Calculated properties

| compound | case | method | remark | result |
|---|---|---|---|---|
| clean (0001) surface of ruthenium | reaction Ru(EtCp)2 → C14H17Ru* + H* (by C-H scission; Ru(EtCp)2 = bis(ethylcyclopentadienyl)ruthenium) at a full inhibitor layer of butylphosphonic acid (bound by BuPO3H2 → PC4H10O3* + ½ H2; 5.7 per nm²), less one molecule per cell,, 1.57 nm² periodic slab model | optB88-vdW//r²SCAN+rVV10 | not checked against measurements; the reference layer relaxed to a lower form | transition-state energy referenced to the reactants at infinite separation 1.31 eV; E_TS − E_IS, with the adsorbed state as initial state (IS) 2.26 eV; ΔE_TS = E_TS(with inhibitor) − E_TS(without inhibitor), best site on each surface 2.98 eV; reaction energy to the adsorbed products, relative to the separated reactants 1.23 eV |
| amorphous SiO2 surface bearing 4.1 OH groups per nm² | reaction MoOF4 → MoOF3* + F* at a full inhibitor layer of acetic acid (bound by AcOH + OH* → C2H3O2* + H2O; 3.4 per nm²), 1.45 nm² periodic slab model | r²SCAN+rVV10 | not checked against measurements; one patch of a glass that a learned potential made; the slab has a lower form | transition-state energy referenced to the reactants at infinite separation 0.46 eV; E_TS − E_IS, with the adsorbed state as initial state (IS) 1.59 eV; ΔE_TS = E_TS(with inhibitor) − E_TS(without inhibitor), best site on each surface 0.70 eV; reaction energy to the adsorbed products, relative to the separated reactants 0.38 eV |
| amorphous Al2O3 with 7.2 OH per nm² | reaction O-[C3H9Si]* + MoOF4 → O-MoOF3* + [C3H9Si]F at a full inhibitor layer of (dimethylamino)trimethylsilane (bound by SiMe3(NMe2) + H* → SiC3H9* + C2H7N; 2.7 per nm²), less one molecule per cell,, 1.11 nm² cell | r²SCAN+rVV10 | not checked against measurements; an unconfirmed saddle; one patch of a glass that a learned potential made; the slab has a lower form | transition-state energy referenced to the reactants at infinite separation -0.49 eV; E_TS − E_IS, with the adsorbed state as initial state (IS) 0.99 eV |
| amorphous HfO2 surface bearing 6.7 OH groups per nm² | reaction O-H* + HfCl4 → O-HfCl3* + HCl at a full inhibitor layer of butanethiol (bound by BuSH + OH* → C4H9S* + H2O; 3.3 per nm²), 1.19 nm² periodic slab model | HSE06-D3(BJ)//r²SCAN+rVV10 | not checked against measurements; from a constrained structure, not a true saddle; one patch of a glass that a learned potential made | transition-state energy referenced to the reactants at infinite separation -0.90 eV; E_TS − E_IS, with the adsorbed state as initial state (IS) 0.78 eV; ΔE_TS = E_TS(with inhibitor) − E_TS(without inhibitor), best site on each surface 0.87 eV |
| amorphous Si3N4 film surface with NH2 and NH site densities of 4.3 and 4.3 nm⁻², respectively | reaction N-H* + HfCl4 → N-HfCl3* + HCl at a full inhibitor layer of 1,2-ethanedithiol (bound by ethanedithiol + NH2* → C2H5S2* + NH3; 3.4 per nm²), less one molecule per cell,, 1.16 nm² periodic slab model | rev-vdW-DF2//r²SCAN+rVV10 | not checked against measurements; a lower path may exist; an unconfirmed saddle; its edge-sharing tetrahedra may be unusually reactive; one patch of a glass that a learned potential made; the reference layer relaxed to a lower form; the slab has a lower form | transition-state energy referenced to the reactants at infinite separation 0.49 eV; E_TS − E_IS, with the adsorbed state as initial state (IS) 1.51 eV; ΔE_TS = E_TS(with inhibitor) − E_TS(without inhibitor), best site on each surface 1.55 eV |
| clean (110) surface of molybdenum | reaction [C6H17N2Si]* + HfCl4 → Cl* + [C6H17N2Si]HfCl3* at a full inhibitor layer of bis(dimethylamino)dimethylsilane (bound by SiMe2(NMe2)2 → SiC6H17N2* + ½ H2; 2.0 per nm²), 1.54 nm² periodic slab model | rev-vdW-DF2//r²SCAN+rVV10 | not checked against measurements; an unconfirmed saddle | transition-state energy referenced to the reactants at infinite separation 0.38 eV; E_TS − E_IS, with the adsorbed state as initial state (IS) 0.83 eV |
| clean TiN (100) facet | reaction Ru(chd)(CO)3 → C9H7O3Ru* + H* (by C-H scission, on the surface's metal atoms; Ru(chd)(CO)3 = tricarbonyl(1,3-cyclohexadiene)ruthenium) at a full inhibitor layer of acetylacetone (enol) (bound by Hacac → C5H7O2* + ½ H2; 3.4 per nm²), less one molecule per cell,, 1.78 nm² periodic slab model | rev-vdW-DF2//r²SCAN+rVV10 | not checked against measurements; from a constrained structure, not a true saddle | transition-state energy referenced to the reactants at infinite separation 1.95 eV; ΔE_TS = E_TS(with inhibitor) − E_TS(without inhibitor), best site on each surface 1.80 eV |
| clean (110) surface of tungsten | reaction Mo(CO)6 → Mo(CO)5* + CO* at a full inhibitor layer of butylamine (bound by BuNH2 → C4H10N* + ½ H2; 6.1 per nm²), less one molecule per cell,, 1.48 nm² periodic slab model | r²SCAN+rVV10 | not checked against measurements; the inhibitors move aside, over an unknown barrier; the top may be a constrained point on the way into the layer | transition-state energy referenced to the reactants at infinite separation 2.36 eV; ΔE_TS = E_TS(with inhibitor) − E_TS(without inhibitor), best site on each surface 7.96 eV |